crystal  case  theory  remark  distance of the closest scandium atom from the vacancy site in the optimised geometry [angstrom]  distance of the closest rhodium atom from the vacancy site in the optimised geometry [angstrom]  distance of the closest aluminum atom from the vacancy site in the optimised geometry [angstrom]  distance from the moved N to the nearest Rh after relaxation [angstrom]  distance from the moved N to the nearest Al after relaxation [angstrom]
capacitor at V = 0 (film: wurtzite Al₀.₆₇Sc₀.₃₃N (0001), both electrodes: RhAl (001) with Rh termination)  8 cation planes thick, ordered alloy with zigzag chains of the rarer cation, CsCl-type RhAl strained to fit the film, abrupt single-domain model, polarized from bottom to top, with one N moved from the film's outermost layer into the electrode at the top interface, one per 83 Å², neutral cell  r²SCAN+rVV10  not checked against measurements; the electrode is strained by up to 5.3%  2.29  1.64  1.96  2.09  1.96